First-principles data

A Ga atom (bonded to 4 O; 3.81 Å from the defect) at an O vacancy (charge +2; the missing O was bonded to 2 In and 1 Ga; nearest metals In at 2.3 Å, In at 2.5 Å, Ga at 3.0 Å, In at 3.2 Å and Ga at 3.4 Å) in non-crystalline InGaZnO₄ was studied in DFT (r2SCAN) (remark: not checked against measurements; a learned potential made the glass; without the cell's charged background, about 0.2 eV higher per unit of positive charge; with the core hole its sign may differ), where its initial-state Ga 1s core-level binding energy shift relative to the Ga average in the defect-free film equals 0.38 eV and its initial-state ΔBE(Ga 1s) vs. the same atom without the defect equals 0.23 eV.